DFT results

At the rev-vdW-DF2 level, the cleavage of CH$_3$CH(CH$_3$)NC(CH$_2$)NC(CH$_2$)CH$_3$* into CH$_3$C(CH$_2$)NC(CH$_2$)NC(CH$_3$)CH$_3$* and H* on Al/Cu-terminated η2-CuAl(001) (setting with b shortest and a longest) shows a d(C–H) at the transition state for the bond being cleaved of 1.88 Å, a magnitude of the imaginary vibrational wavenumber at the saddle point, slab kept rigid of 423 cm^-1, a q$_{Bader}$(ads) at the TS of -1.82 e and a zero-point energy contribution to the forward activation barrier of -0.17 eV. At the rev-vdW-DF2 level, the reaction Ni(dmap)2* → Ni(CH3N(CH3)CH2C(CH3)O)(dmap)* + H* on Ni/Si-terminated NiSi(111) precovered with 5.2 Cl per nm² (1.54 nm² cell, dmap: 1-dimethylamino-2-propoxide) (remark: the layer rearranges into a higher form than its reference, and a lower one may exist; the search may have missed a lower arrangement of the layer) shows a d(C–H) at the transition state for the bond being cleaved of 1.61 Å, a magnitude of the imaginary vibrational wavenumber at the saddle point, slab kept rigid of 508 cm^-1, a q$_{Bader}$(ads) at the TS of -1.11 e and a zero-point energy contribution to the forward activation barrier of -0.21 eV. According to rev-vdW-DF2, the reaction Co(acac)3* → Co(CH3C(O)CHC(CH2)O)(acac)2* + H* on Si-terminated CoSi2(111) precovered with 2.0 acac per nm² (1.49 nm² cell, acac: acetylacetonate) has a d(C–H) at the transition state for the bond being cleaved of 1.57 Å, a magnitude of the imaginary vibrational wavenumber at the saddle point, slab kept rigid of 1277 cm^-1, a q$_{Bader}$(ads) at the TS of -0.47 e and a zero-point energy contribution to the forward activation barrier of -0.18 eV. At the rev-vdW-DF2 level, the surface reaction CH$_3$CCH* → CH$_2$CCH* + H* over θ-CuAl$_2$(101) (Al/Cu termination) shows a d(C–H) at the transition state for the bond being cleaved of 2.00 Å, a magnitude of the imaginary vibrational wavenumber at the saddle point, slab kept rigid of 624 cm^-1, a q$_{Bader}$(ads) at the TS of -2.03 e and a zero-point energy contribution to the forward activation barrier of -0.19 eV. At the rev-vdW-DF2 level, the reaction Rh(C2H4)2(Cp)* → Rh(cyclo[CCHCHCHCH])(C2H4)2* + H* on Rh(111) precovered with 7.6 CO per nm² (in-plane cell area 1.57 nm²) shows a d(C–H) at the transition state for the bond being cleaved of 1.66 Å, a magnitude of the imaginary vibrational wavenumber at the saddle point, slab kept rigid of 630 cm^-1, a q$_{Bader}$(ads) at the TS of 0.48 e and a zero-point energy contribution to the forward activation barrier of -0.15 eV. According to rev-vdW-DF2, N(CH$_3$)$_2$* → CH$_3$NCH$_2$* + H* on O-precovered, Si-terminated Mo$_3$Si(110) (11.8 O/nm²) (in-plane cell area 1.35 nm²) (remark: the layer has a lower arrangement that the search missed; the surface itself rearranges) has a d(C–H) at the transition state for the bond being cleaved of 1.79 Å, a magnitude of the imaginary vibrational wavenumber at the saddle point, slab kept rigid of 179 cm^-1, a q$_{Bader}$(ads) at the TS of -0.63 e and a zero-point energy contribution to the forward activation barrier of -0.14 eV. According to rev-vdW-DF2, the reaction Ru(chd)(CO)3* → Ru(cyclo[CH2CHCHCHCHCH])(CO)3* + H* on Al-terminated RuAl(100) precovered with 1.9 CH3CH(CH2)CH3 per nm² (1.61 nm² cell, chd: 1,3-cyclohexadiene) has a d(C–H) at the transition state for the bond being cleaved of 1.52 Å, a magnitude of the imaginary vibrational wavenumber at the saddle point, slab kept rigid of 1220 cm^-1, a q$_{Bader}$(ads) at the TS of -2.10 e and a zero-point energy contribution to the forward activation barrier of -0.21 eV. According to rev-vdW-DF2, the reaction chd* → cyclo[CH2CHCHCHCHCH]* + H* on Ir(111) precovered with 1.9 (EtCp) per nm² (1.61 nm² cell, chd: 1,3-cyclohexadiene) has a d(C–H) at the transition state for the bond being cleaved of 1.47 Å, a magnitude of the imaginary vibrational wavenumber at the saddle point, slab kept rigid of 752 cm^-1, a q$_{Bader}$(ads) at the TS of -0.25 e and a zero-point energy contribution to the forward activation barrier of -0.13 eV. According to rev-vdW-DF2, the step CH$_3$CH(CH$_3$)OH* → CH$_3$CH(CH$_2$)OH* + H* on COD-precovered Ru(0001) (1.3 COD/nm²) (1.59 nm² cell, cod: 1,5-cyclooctadiene) has a d(C–H) at the transition state for the bond being cleaved of 1.53 Å, a magnitude of the imaginary vibrational wavenumber at the saddle point, slab kept rigid of 999 cm^-1, a q$_{Bader}$(ads) at the TS of -0.20 e and a zero-point energy contribution to the forward activation barrier of -0.17 eV. According to rev-vdW-DF2, cyclo[CH$_2$CH$_2$CH$_2$CH$_2$CHCH]* → cyclo[CH$_2$CH$_2$CH$_2$CHCHCH]* + H* on Si/Ti-terminated Ti$_5$Si$_3$(0001) (remark: the program warned about an electronic state) has a d(C–H) at the transition state for the bond being cleaved of 1.73 Å, a magnitude of the imaginary vibrational wavenumber at the saddle point, slab kept rigid of 845 cm^-1, a q$_{Bader}$(ads) at the TS of -0.99 e and a zero-point energy contribution to the forward activation barrier of -0.17 eV. At the rev-vdW-DF2 level, the reaction Mo((CH3)3CN)2(N(CH3)2)2* → Mo(CH3C(CH2)(CH3)N)((CH3)3CN)(N(CH3)2)2* + H* on Si-terminated tetragonal MoSi2(112) precovered with 4.8 CH3 per nm² (in-plane cell area 1.65 nm²) (remark: the surface itself rearranges; the layer rearranges into a higher form than its reference, and a lower one may exist) shows a d(C–H) at the transition state for the bond being cleaved of 1.65 Å, a magnitude of the imaginary vibrational wavenumber at the saddle point, slab kept rigid of 997 cm^-1, a q$_{Bader}$(ads) at the TS of -1.21 e and a zero-point energy contribution to the forward activation barrier of -0.04 eV. According to rev-vdW-DF2, N(CH$_3$)$_2$* dissociation to CH$_3$NCH$_2$* + H* at the (111) surface of platinum has a d(C–H) at the transition state for the bond being cleaved of 1.44 Å, a magnitude of the imaginary vibrational wavenumber at the saddle point, slab kept rigid of 712 cm^-1, a q$_{Bader}$(ads) at the TS of 0.10 e and a zero-point energy contribution to the forward activation barrier of -0.15 eV.